Simulation summary

[r²SCAN+U] MgCo4F10 (magnesium cobalt fluoride) in C2: theoretical Eg = 3.81 eV
[r²SCAN+U] K3Mg2Cr2F12 (potassium magnesium chromium fluoride) in C2/c: theoretical Eg = 0.00 eV
[r2SCAN] NaMn2CuAs2 in I41md: cell volume per atom = 18.9 Å3/atom
[r2SCAN] θ-Al2O3 in C2/m: theoretical Eg = 5.55 eV; vs experimental value: band gap = 7.4 eV (θ)
[r²SCAN+rVV10] CsYI3 (cesium yttrium iodide) in P63/mmc: ΔEf = -1.55 eV/atom
[r2SCAN] TiBeGe (titanium beryllium germanide) in I4/mmm: ρ = 5.33 g/cm3, atomisation energy per atom = 4.55 eV/atom, total density of states (TDOS) at EF = 0.40 per eV per atom
[r2SCAN] Sc3Ni2As2 (scandium nickel arsenide) in R-3m: ΔEf = -1.00 eV/atom
[r2SCAN] BaAl(BO3)F2 in P-62c: ρ = 4.47 g/cm3, signed distance to the hull of all other phases (positive above) = -22 meV atom⁻¹, atomisation energy per atom = 6.21 eV/atom
[r2SCAN] Mg2VReO6 (magnesium vanadium rhenium oxide) in R3: maximum local magnetic moment = 1.14 Bohr magnetons, μ0M = 0.00 T, energy gain of the FM state over the most stable alternative spin configuration = -16.1 meV per magnetic atom
[r2SCAN] AgCoMn2Se4 (silver cobalt manganese selenide) in I-4: ρ = 5.16 g/cm3, signed distance to the hull of all other phases (positive above) = 52 meV atom⁻¹, atomisation energy per atom = 3.57 eV/atom, total density of states (TDOS) at EF = 0.43 per eV per atom
[BEEF-vdW against the same mixture] Si2O3(SO4) in C2, compare: mixture: BEEF-vdW energy relative to the mixture of competing phases = -11 meV atom⁻¹
[r2SCAN] RbPbLu4Te4 (rubidium lead lutetium telluride) in P-3m1: theoretical Eg = 0.00 eV
[r²SCAN linear response] MgV4O5 (magnesium vanadium oxide) in P3m1, transition: Néel: Curie-Weiss temperature from linear response = -1733 K
[r2SCAN] B5PSe2S2 in P3m1: cell volume per atom = 14.8 Å3/atom
[r2SCAN] Rb2SiBrF5 in P4/nmm: ε∞ (r2SCAN) = 2.07
[r2SCAN] YB3O6 in Cc: ρ = 4.44 g/cm3, atomisation energy per atom = 6.84 eV/atom
[r²SCAN+U] La2MgCoO6 (lanthanum magnesium cobalt oxide) in C2: magnetic moment = 0.00 μB per atom
[PBE] Cr3FeB2 (chromium iron boride) in Fdd2: maximum local magnetic moment = 0.32 Bohr magnetons, μ0M = 0.06 T, magnitude of the spin polarization at the Fermi level = 1 %, energy gain of the FM state over the most stable alternative spin configuration = 1 meV per magnetic atom
[r²SCAN+rVV10] Cu5Be2I9 (copper beryllium iodide) in P1: theoretical Eg = 2.63 eV
[HSE06] ordered Hf0.25Ti0.75O2 in P-4m2: ΔEf = -3.29 eV/atom
[r²SCAN+rVV10] BiCuHgOSe2 in P21/m: cell volume per atom = 20.1 Å3/atom
[r2SCAN] K2AgCuF6 (potassium silver copper fluoride) in P4/mmm (remark: the magnetic order is undecided): magnetic moment = 0.11 μB per atom
[PBEsol] Cr2Ru2Ge (chromium ruthenium germanide) in R-3m: ΔEf = -0.13 eV/atom
[r2SCAN] K3PdO2 (potassium palladium oxide) in C2/m (remark: the magnetic order is undecided): magnetic moment = 0.00 μB per atom